First-principles data

Formula & Symmetry & System & Functional & Remark & Maximum stable charge [e] \\
\hline
rhombohedral lanthanum aluminate & R-3c & $\mathrm{Ca_{La}}$-$\mathrm{Sr_{La}}$ associate & HSE06 & the host may rearrange around Ca_La–Sr_La(+1); a lower state of Ca_La–Sr_La(+1) may be missing; shallow levels aren't counted & 1 \\